compound	symmetry	case	functional	remark	partial charge on iodine from Bader analysis [e]	V_Bader(I) [Å³]
AlNi3	Pm-3m	iodine interstitial (I_i), most stable site, I takes a site of Al and pushes that atom out, I next to 12 Ni, one Al atom moved from its own site to a site of Ni, host Ni displaced off the lattice sites	DFT (r2SCAN)	run without spin, though r2SCAN would give the crystal moments	0.07	16.6